Computed values

Within transition-state theory on optB88-vdW//r2SCAN+rVV10 (no better than guessing on published processes), the initial uptake of (cyclopentadienyl)tris(dimethylamido)hafnium after the inhibitor 1,2,4-triazole (100 Pa; a layer with a one-molecule gap in each cell wherever it stays) on pristine Cu(111) compared to a-SiO$_{2}$ with a surface OH density of 4.1 per nm² (precursor pressure at the surface 10 Pa) (remark: r2SCAN+rVV10 missed its lab check on sticking probabilities; first steps on ideal surfaces, not a film's selectivity; one patch of a glass that a learned potential made; the slab has a lower form; this approach missed its lab check on selectivity; uptake on Cu(111) may be too high) is found to have a lg of the substrate-to-substrate uptake rate ratio, Cu(111) divided by SiO$_{2}$, T = 150 °C of 0.0 and a lg of the substrate-to-substrate uptake rate ratio, Cu(111) divided by SiO$_{2}$, T = 250 °C of -0.1.